Calculated properties

MnFe₆Co₂ [C2/m, #12] by DFT (r2SCAN) → DOS at the Fermi level 0.63 per eV per atom
LaRu₂Ge₂B [P4/mmm, #123] by DFT (r2SCAN) → DOS at the Fermi level 0.43 per eV per atom